Computed values

compound & space group & system & theory & remark & workfunction [eV] \\
\hline
ordered GaTe0.25Se0.25S0.5 & - & neutral Ga vacancy (next to 1 Ga, 2 S and 1 Te) in a sheet, 32-atom host supercell & r2SCAN meta-GGA & - & 5.72 \\
Hf2TiCrC4 & C2/m & (010) surface, 6.3 Å film & DFT (PBEsol) & - & 3.57 \\
LaAuN (100) surface & P4/nmm & d_slab = 5.5 Å & TM & - & 2.97 \\
ScCu4P2 (11-20) surface & R-3m & d_slab = 7.8 Å & DFT-LDA & doubtful & 4.42 \\
AuCuIn & - & (001) film, ca. 14 Å thick, in the ordered crystal's own setting, outermost In sites occupied by Sn & r2SCAN meta-GGA & doubtful & 4.47 \\
Zr2VSe6 & - & neutral Zr-on-vanadium antisite defect in a sheet, 36-atom host supercell & r²SCAN+D3(BJ)-ATM & - & 5.84 \\
W3Al8 & - & (100) film, about 13 Å thick ({320} on the underlying tetragonal axes) & DFT (PBEsol) & - & 4.19 \\
ThPtIn & P-62m & (10-10) surface, 6.5 Å film & DFT (PBEsol) & - & 3.20 \\
CrRu3 (0001) surface & P6_3/mmc & d_slab = 10.6 Å & r2SCAN meta-GGA & doubtful: the cells may be in different spin or electronic states, so their differences needn't come from the stated change & 4.68 \\
ZrVAg (101) surface & P4/nmm & d_slab = 11.8 Å & DFT (PBEsol) & - & 4.02 \\
In2GaAs2Sb (10-10) surface & P-3m1 & d_slab = 6.8 Å & HSE06 hybrid DFT & - & 4.20 \\
SrPdAgAs2 (100) surface & P4/nmm & d_slab = 8.8 Å & DFT (PBEsol) & - & 4.07 \\